First-principles data

zinc-blende gallium arsenide, point defect C_i, neutral defect with 2 unpaired electrons, concentration 1 × 10²⁰ cm⁻³ | PBEsol (partly with r2SCAN force constants) + T-matrix and Boltzmann transport (remark: the same calculation in r2SCAN missed its lab check; leaves out scattering by the defect's spin or reorientation; from a small supercell, whose images affect the defect strongly) | mean phonon-defect scattering rate at 0.5 THz (force-constant perturbation only) 0.070 ns⁻¹ | mean phonon-defect scattering rate at 1 THz (force-constant perturbation only) 1.9 ns⁻¹ | mean phonon-defect scattering rate at 1.5 THz (force-constant perturbation only) 68 ns⁻¹ | mean phonon-defect scattering rate at 2 THz (force-constant perturbation only) 52 ns⁻¹ | mean phonon-defect scattering rate at 3 THz (force-constant perturbation only) 53 ns⁻¹ | mean phonon-defect scattering rate at 4 THz (force-constant perturbation only) 6.9 ns⁻¹
monoclinic hafnia (P21/c, No. 14), point defect B_Hf, 1×10²⁰ cm⁻³ defects in the +3 charge state, B displaced on relaxation into an interstitial–vacancy-like pair, without phonon–carrier scattering | r2SCAN + T-matrix and Boltzmann transport (remark: this method missed its lab check on dopants that give free carriers; the defect's scattering is probably a little low; the host's anharmonic force constants fit less well than usual) | mean phonon-defect scattering rate at 1.5 THz (force-constant perturbation only) 19 ns⁻¹ | mean phonon-defect scattering rate at 2 THz (force-constant perturbation only) 84 ns⁻¹ | mean phonon-defect scattering rate at 3 THz (force-constant perturbation only) 140 ns⁻¹ | mean phonon-defect scattering rate at 4 THz (force-constant perturbation only) 140 ns⁻¹ | mean phonon-defect scattering rate at 6 THz (force-constant perturbation only) 150 ns⁻¹ | mean phonon-defect scattering rate at 8 THz (force-constant perturbation only) 170 ns⁻¹